Simulation summary

r2SCAN+rVV10 predicts that SiH2Cl2 adsorbed on Si(100)-(2×1), with one Br on each dimer atom (coverage 0.85 per nm², intact) has a shortest non-bonded adsorbate Cl to surface Br distance of 3.71 Å, a largest Si-Cl bond length change upon adsorption of 0.007 Å and a largest Si-H bond length change upon adsorption of -0.001 Å.